First-principles data

Formula; Space group; System; Theory; Result; experiment
goethite (HFeO2); Pnma; no spin; DFT (PBE); calculated bandgap energy 0.00 eV; -
wurtzite boron monophosphide; -; -; rev-vdW-DF2; bulk modulus 164 GPa; BP (F-43m): bulk modulus = 172 GPa
Ta2NbVO10; Pm; -1.5% uniaxial strain along [001]; DFT (PBE); volume 13.7 Å3/atom; -
ordered Mg0.5Cd0.5F2; Cmmm; -; DFT (PBE); volume 13.7 Å3/atom; -